Relaxed structures from a DFT study of the reaction SiH3Cl* → SiH2Cl* + H* on Si-terminated NbSi2(10-12) precovered with 7.8 CH3 per nm²

They can include metastable forms and reference structures, such as a clean host or a free molecule. Learned potentials proposed many of the starting structures, and made any amorphous part.

A slab (C12H36Nb27Si60), relaxed in rev-vdW-DF2 with the first 45 atoms held:
135
Lattice="14.3393 0 0 -4.658 10.7008 0 0 0 25" pbc="T T F"
Si 10.837 1.617 6
Si 6.56 2.243 6.037
Si -0.275 5.184 6
Si 9.787 5.81 6.037
Si 2.952 8.751 6
Si -1.325 9.377 6.037
Si 13.782 0.504 6.487
Si 2.67 4.071 6.487
Si 5.897 7.638 6.487
Nb 8.364 0.541 6.881
Si 4.105 1.081 6.863
Nb 11.592 4.108 6.881
Si 7.332 4.648 6.863
Nb 0.479 7.674 6.881
Si 10.559 8.215 6.863
Nb 0.284 2.986 7.313
Nb 3.511 6.553 7.313
Nb 6.738 10.12 7.313
Nb 1.702 0.082 7.744
Nb 4.929 3.648 7.744
Nb 8.156 7.215 7.744
Si 9.119 3.031 7.763
Si -1.993 6.598 7.763
Si 1.234 10.165 7.763
Si 12.238 1.901 8.138
Si 1.126 5.468 8.138
Si 4.353 9.035 8.138
Si 6.803 2.023 8.588
Si 2.526 2.649 8.626
Si 10.03 5.59 8.588
Si 5.753 6.216 8.626
Si -1.082 9.157 8.588
Si 8.981 9.783 8.626
Si 9.748 0.911 9.076
Si -1.364 4.478 9.076
Si 1.863 8.045 9.076
Nb 4.331 0.947 9.47
Si 0.071 1.487 9.451
Nb 7.558 4.514 9.47
Si 3.298 5.054 9.451
Nb 10.785 8.081 9.47
Si 6.525 8.621 9.451
Nb 10.589 3.393 9.901
Nb -0.523 6.96 9.901
Nb 2.704 10.526 9.901
Nb 12.002 0.481 10.345
Si 5.121 3.453 10.331
Nb 0.89 4.065 10.28
Si 8.322 6.977 10.317
Nb 4.108 7.631 10.321
Si -2.815 10.55 10.294
Si 8.197 2.278 10.706
Si 11.442 5.856 10.698
Si 0.284 9.428 10.677
Si 12.856 3.065 11.125
Si 5.978 6.013 11.072
Si 2.727 2.465 11.219
Si 1.758 6.651 11.185
Si 4.964 10.229 11.241
Si 9.158 9.561 11.313
Si 5.677 1.387 11.786
Si 8.924 4.821 11.797
Si -2.202 8.457 11.772
Nb 0.356 1.406 11.961
Nb 3.534 4.953 12.015
Nb 6.741 8.453 12.008
Si 10.351 1.862 12.113
Si -0.687 5.425 12.149
Si 2.404 9.008 12.066
Nb 3.319 0.21 12.32
Nb 9.811 7.29 12.392
Nb 6.488 3.898 12.552
Nb 7.925 0.828 12.807
Nb 11.259 4.344 12.794
Nb 0.067 7.943 12.808
Si 12.398 0.725 12.926
Si 1.127 3.871 12.856
Si 4.061 2.711 13.238
Si 7.574 6.297 13.236
Si 4.449 8.714 13.173
Si -3.648 9.889 13.267
Si -2.219 6.692 13.55
Si 0.935 10.278 13.512
Si 1.756 6.11 13.744
Si 5.144 6.266 13.666
Si -0.991 2.967 13.796
Si 8.756 3.11 13.788
H 7.064 9.114 14.074
C 7.298 10.191 14.318
H 9.543 7.385 14.563
H 6.12 3.637 14.755
C 8.626 6.759 14.797
H 7.392 1.007 14.88
H 10.97 4.251 14.912
H -0.31 7.987 14.927
H 6.426 10.559 14.873
C 6.4 0.46 15.005
C 3.499 2.256 15.034
C 7.208 3.671 15.009
C 4.281 9.264 15.015
H 8.15 10.118 15.008
C 10.104 3.535 15.11
C -1.285 7.406 15.065
H 4.289 10.366 15.116
H 3.456 1.173 15.236
H 2.489 2.665 15.181
C -3.698 9.924 15.202
H 5.729 1.241 15.376
H 10.586 2.602 15.436
H 9.019 5.931 15.398
H 8.027 7.431 15.432
H 3.332 8.884 15.42
H 0.434 0.135 15.518
H 7.401 4.614 15.526
C 1.826 5.753 15.64
C 5.144 6.27 15.597
H -1.92 8.098 15.63
H 5.113 8.884 15.622
H -2.66 10.025 15.558
C -0.747 2.698 15.688
H 7.314 2.846 15.732
H -0.999 6.563 15.711
H 10.189 9.055 15.702
H 4.169 2.716 15.782
H 1.936 10.436 15.807
H 0.267 2.346 15.928
H 2.595 5.01 15.895
H 5.054 5.225 15.933
H 9.625 4.006 15.98
H 0.85 5.357 15.964
H 6.06 6.689 16.039
H 4.285 6.819 15.998
H 12.872 1.966 16.087
H -0.916 3.65 16.218
H 2.017 6.677 16.208
